Computed values

monolayer WTe2 stacked on monolayer MoTe2 by r²SCAN+rVV10 -> binding energy 17.1 meV/Å², spacing 3.90 Å, interface dipole -0.0478 eV
Sr in contact with AlSb (001) by r²SCAN -> interface energy -3.04 J/m²